First-principles data

With HSE06, we obtain for Ru_Ti in rutile (TiO2) (charge -1, spin 1/2, about D2h symmetry, nucleus: Ti with 6 O at 1.94 to 2.01 Å, 3.57 Å from the atom with the most spin, mean of 4 alike) (remark: hardly checked against measurements for such a metal) an A_iso(⁴⁷Ti) of 0.66 MHz and an axial component of the ⁴⁷Ti hyperfine tensor, (A∥ − a_iso)/2 of 0.15 MHz.
With PBEsol on HSE06 geometries, we obtain for substitutional vanadium on the Ti site in antiferrodistortive SrTiO3 (charge -1, spin 1, about C1 symmetry, nucleus: Ti with 6 O at 1.85 to 2.04 Å, 3.87 Å from the atom with the most spin) (remark: hardly checked against measurements for such a metal; some of the distortion may be the host's own) an A_iso(⁴⁷Ti) of 2.11 MHz and an axial component of the ⁴⁷Ti hyperfine tensor, (A∥ − a_iso)/2 of -0.30 MHz.
Calculations on Ti_Hf-Ba_Hf in monoclinic HfO2 (P21/c, no. 14) (charge -3, spin 1/2, about C1 symmetry, nucleus: Ti with 6 O at 1.83 to 2.24 Å, part of the defect and with the most spin) with HSE06 (remark: transition-metal guests' couplings missed their lab check; much of the isotropic part may be the PAW potential's error; the orbital term is left out, and may be large) yield an A_iso(⁴⁷Ti) of 49.5 MHz.
Calculations on Ti_Ga-Al_Ga in beta-Ga2O3 (charge 0, spin 1/2, on the Ga site with 6 O at a mean 2.00 Å and the Ga site with 6 O at a mean 2.00 Å, about C1 symmetry, nucleus: Ti with 6 O at 1.96 to 2.15 Å, part of the defect and with the most spin) with r2SCAN on HSE06 geometries (remark: transition-metal guests' couplings missed their lab check; much of the isotropic part may be the PAW potential's error; the orbital term is left out, and may be large; in a test radical the isotropic part was over 25% off the all-electron value) yield an A_iso(⁴⁷Ti) of 18.4 MHz.
With DD-PBE0 on HSE06 geometries, we obtain for Al on Si's site next to Ti on Hf's site in HfSiO4 (I41/amd) (charge +2, spin 3/2, about C1 symmetry, nucleus: Ti with 7 O at 1.93 to 2.30 Å, part of the defect, 4.64 Å from the atom with the most spin) (remark: transition-metal guests' couplings missed their lab check; much of the isotropic part may be the PAW potential's error; the orbital term is left out, and may be large) an A_iso(⁴⁷Ti) of 1.59 MHz.
Calculations on B on Mg's site next to Ti on Mg's site in MgO (Fm-3m) (charge +1, spin 1, about C1 symmetry, nucleus: Ti with 6 O at 2.08 to 2.25 Å, part of the defect and with the most spin) with PBEsol on HSE06 geometries (remark: transition-metal guests' couplings missed their lab check; much of the isotropic part may be the PAW potential's error; the orbital term is left out, and may be large) yield an A_iso(⁴⁷Ti) of 25.9 MHz.